DFT results

O vacancy with 2 H added, near the interface between amorphous SiO₂ and the amorphous InGaZnO₄ beneath it (model 2), 1.8 Å into the a-SiO₂ from interface 2
functional: HISS
remark: one site in one model; the same calculation in HSE06 missed its lab check
transition level above valence band of amorphous InGaZnO4 (+2/0): 3.49 eV

an O vacancy with added S near the interface of amorphous Al2O3 on amorphous InGaZnO4, 0.4 Å into the amorphous Al2O3 from interface 2
functional: HSE06
remark: one site in one model; a metastable level; the glass itself may hold the carrier; the defect moves or rebonds away from this site; includes a wider rearrangement of the stack; this method missed its lab check
transition level above valence band of amorphous InGaZnO4 (+3/+2): 0.60 eV